DFT results

Crystal  Symmetry  System  Method  Remark  Result  measured
In3Sc4N7  Imm2  -  r2SCAN+rVV10  -  computed largest eigenvalue gap in the neighborhood of the Fermi level 1.480 eV; computed E_LUMO − E_HOMO 1.480 eV  -
ZrHg3S2Cl6  P21/c  -  HSE06  -  computed largest eigenvalue gap in the neighborhood of the Fermi level 3.987 eV; computed E_LUMO − E_HOMO 3.987 eV  -
BiK2RbI6  R3  Cs-on-K substitution (site 1 of 2), sublattice concentration 1/8  GW (G0W0 from r2SCAN)  -  computed largest eigenvalue gap in the neighborhood of the Fermi level 4.938 eV; computed E_LUMO − E_HOMO 4.938 eV  -
hexagonal bismuth orthophosphate  P3121  -  r2SCAN+D3(BJ)  -  computed largest eigenvalue gap in the neighborhood of the Fermi level 4.956 eV; computed E_LUMO − E_HOMO 4.956 eV  BiPO4 (phase not stated): band gap 3.85 eV
AgNCO  P21/m  -  DSH  -  computed largest eigenvalue gap in the neighborhood of the Fermi level 5.859 eV; computed E_LUMO − E_HOMO 5.859 eV  -
OsBaF6  R-3m  -  r2SCAN  -  computed largest eigenvalue gap in the neighborhood of the Fermi level 2.162 eV; computed E_LUMO − E_HOMO 0.630 eV  -
NbBr2I2  Immm  S-on-I substitution (site 1 of 2), sublattice concentration 1/16  HISS  -  computed largest eigenvalue gap in the neighborhood of the Fermi level 1.790 eV; computed E_LUMO − E_HOMO 1.790 eV; net spin magnetic moment per cell 1 Bohr magnetons; max. atomic spin moment ms 0.358 Bohr magnetons  -
Al2ScN3  I-4m2  -  HSE06  -  computed largest eigenvalue gap in the neighborhood of the Fermi level 3.626 eV; computed E_LUMO − E_HOMO 3.626 eV  -
Al2InNP2  Imm2  Cd-on-In substitution, sublattice concentration 1/5  HSE06  -  computed largest eigenvalue gap in the neighborhood of the Fermi level 1.545 eV; computed E_LUMO − E_HOMO 0.000 eV  -
Ba2CuWO6  I4/mmm  -  r2SCAN  -  computed largest eigenvalue gap in the neighborhood of the Fermi level 0.926 eV; computed E_LUMO − E_HOMO 0.654 eV  -
La4N2O3  C2/m  neutral La-site vacancy (6-fold site), supercell of 45 atoms  HSE06  doubtful  computed largest eigenvalue gap in the neighborhood of the Fermi level 1.319 eV  -
Cd7MgS4Se4  P1  Zn-on-Cd substitution (site 2 of 7), sublattice concentration 1/14  mBEEF  -  computed largest eigenvalue gap in the neighborhood of the Fermi level 1.802 eV; computed E_LUMO − E_HOMO 1.802 eV  -